O(2×1)/Mo(110) with threefold-hollow adsorption at θ_O = 0.5, surface Mo atom (bonded to 2 O and 9 Mo, and to N of the adsorbate; 1.1 Å below the adsorbate-free surface's top heavy atom) beside adsorbed atomic N, surface coverage 0.89 nm⁻² by RPBE ΔSCF on r²SCAN+rVV10 geometries → Mo 3d5/2 binding energy (referenced to the Fermi level, calibrated to one measured line) 228.27 eV, Mo 3d5/2 binding energy shift relative to the substrate peak 0.37 eV